r2SCAN with semicore states run on amorphous In-Ga-O with In:Ga = 1:2, Ga atom (bonded to 4 O at 1.80 to 1.90 Å) (the 2nd highest in coupling of 5 such), defect-free, quenched sample 6 (remark: such values missed their lab check; a learned potential made the glass) finished: C_Q (e²qQ/h) of ⁷¹Ga = 21.5 MHz
LAK on r2SCAN geometries run on a-InGaZnO (In:Ga:Zn = 3:2:1), Ga atom (bonded to 4 O at 1.82 to 1.88 Å), defect-free, quenched sample 4 (remark: such values missed their lab check; a learned potential made the glass) finished: C_Q (e²qQ/h) of ⁷¹Ga = 10.0 MHz
r²SCAN run on amorphous Ga-Zn-O with Ga:Zn = 5:1, Ga atom (bonded to 4 O; to 5 O without the defect; 2.64 Å from the defect) at an O vacancy holding two H (charge +2; as one H on metal and a hydroxyl; the missing O was bonded to 3 Ga; nearest metals Ga at 1.6 Å, Ga at 2.6 Å, Ga at 3.0 Å, Ga at 3.3 Å and Ga at 3.3 Å) (remark: such values missed their lab check; a learned potential made the glass) finished: C_Q (e²qQ/h) of ⁷¹Ga = 21.2 MHz, quadrupole asymmetry parameter η = 0.67
r²SCAN run on amorphous Ga-Zn-O with Ga:Zn = 1:1, Ga atom (bonded to 4 O; 3.09 Å from the defect) at an O vacancy (charge +2; the missing O was bonded to 2 Ga and 1 Zn; nearest metals Zn at 2.1 Å, Ga at 2.1 Å, Ga at 2.5 Å, Ga at 3.1 Å and Ga at 3.7 Å) (remark: such values missed their lab check; a learned potential made the glass; includes a lasting rearrangement of the glass; the sign means little, as η is near 1) finished: C_Q (e²qQ/h) of ⁷¹Ga = 16.4 MHz, quadrupole asymmetry parameter η = 0.94
HSE06 on r2SCAN geometries run on amorphous In-Ga-O with In:Ga = 1:1, Ga atom (bonded to 4 O; 3.35 Å from the defect) at an O vacancy with one H 2.1 Å away (charge -1; as H on metal; the missing O was bonded to 3 Ga; the metals nearest to the vacant site are Ga at 1.7 Å, In at 1.7 Å, Ga at 2.7 Å, Ga at 3.3 Å and Ga at 3.4 Å) (remark: such values missed their lab check; a learned potential made the glass; metals trap two of the electrons, and in HSE06 such forms are almost never as stable as charge +1; includes a lasting rearrangement of the glass) finished: C_Q (e²qQ/h) of ⁷¹Ga = 23.0 MHz
LAK on r2SCAN geometries run on a-InGaZnO (In:Ga:Zn = 1:3:6), Ga atom (bonded to 4 O; 3.34 Å from the defect) at an O vacancy (charge +2; the missing O was bonded to 1 In and 3 Zn; nearest metals Zn at 2.0 Å, Zn at 2.0 Å, In at 2.4 Å, Zn at 2.5 Å and Zn at 2.9 Å) (remark: such values missed their lab check; a learned potential made the glass) finished: C_Q (e²qQ/h) of ⁷¹Ga = -16.2 MHz
HSE06 on r2SCAN geometries run on amorphous Ga-Zn-O with Ga:Zn = 1:5, Ga atom (neighbours O at 1.81, 1.82 and 1.83 Å; H at 1.65 Å; nearest metal Zn at 2.89 Å; 1.65 Å from the defect) at an O vacancy holding two H (charge 0; as two H on metals; the missing O was bonded to 1 Ga and 3 Zn; nearest metals Ga at 1.8 Å, Zn at 2.0 Å, Zn at 2.7 Å, Zn at 2.8 Å and Zn at 3.1 Å) (remark: such values missed their lab check; a learned potential made the glass) finished: C_Q (e²qQ/h) of ⁷¹Ga = -8.8 MHz, quadrupole asymmetry parameter η = 0.82
LAK on r2SCAN geometries run on a-InGaZnO (In:Ga:Zn = 1:4:1), Ga atom (bonded to 4 O; 3.72 Å from the defect) at an O vacancy holding one H (charge -1; as H on metal; the missing O was bonded to 1 In, 2 Ga and 1 Zn; nearest metals Ga at 1.7 Å, Zn at 2.1 Å, In at 2.3 Å, Ga at 2.6 Å and Ga at 3.4 Å) (remark: such values missed their lab check; a learned potential made the glass; metals trap two of the electrons, and in HSE06 such forms are almost never as stable as charge +1; includes a lasting rearrangement of the glass) finished: C_Q (e²qQ/h) of ⁷¹Ga = -18.7 MHz